Computed values

CrIr<sub>2</sub>O<sub>6</sub> (P4<sub>2</sub>/mnm, #136) by r²SCAN+U -> elastic shear modulus 112 GPa, Young's modulus E 295 GPa
AgPbBr<sub>3</sub> (R-3, #148) by r²SCAN+rVV10 -> elastic shear modulus 6 GPa, Young's modulus E 16 GPa
C49 TiSi<sub>2</sub> (Cmcm, #63) by r2SCAN -> elastic shear modulus 116 GPa, Young's modulus E 270 GPa [lab value: TiSi2 (C49, Cmcm): Young's modulus = 142 GPa (film, wafer curvature); TiSi2 (Fddd): shear modulus = 115 GPa]
WMoC (Pna21) by r2SCAN -> elastic shear modulus 167 GPa, Young's modulus E 429 GPa
LaPdAuInSn (P4/nmm, #129) by r2SCAN -> elastic shear modulus 19 GPa, Young's modulus E 55 GPa
NaYPt<sub>2</sub>As<sub>2</sub> (P6<sub>3</sub>/mmc, #194), no spin by r2SCAN -> elastic shear modulus 26 GPa, Young's modulus E 70 GPa
TaCrSi (Pnma, #62) by r2SCAN -> elastic shear modulus 128 GPa, Young's modulus E 312 GPa
fluorite-type PtSn<sub>2</sub> by PBE -> elastic shear modulus 25.8 GPa, Young's modulus E 71 GPa
ErNi4P2 (P42/mnm) by r2SCAN -> elastic shear modulus 86 GPa, Young's modulus E 225 GPa
YbB<sub>6</sub> (Pm-3m, #221) by r2SCAN -> elastic shear modulus 90 GPa, Young's modulus E 227 GPa
SrNiRuB2 (P4/nmm) by r2SCAN -> elastic shear modulus 39 GPa, Young's modulus E 101 GPa
NaSnF3 (P63mc) by r2SCAN -> elastic shear modulus 14 GPa, Young's modulus E 34 GPa
Na2SiS3 (Cc) by r²SCAN+rVV10 -> elastic shear modulus 10 GPa, Young's modulus E 26 GPa
rhombohedral pyrochlore La<sub>3</sub>Co<sub>2</sub>Sb<sub>3</sub>O<sub>14</sub> by r²SCAN+U -> elastic shear modulus 82 GPa, Young's modulus E 212 GPa
tetragonal Cr<sub>2</sub>B by PBE -> elastic shear modulus 187 GPa, Young's modulus E 463 GPa
NaZn<sub>4</sub>Sb<sub>3</sub> (R-3m, #166) by r2SCAN -> elastic shear modulus 16 GPa, Young's modulus E 43 GPa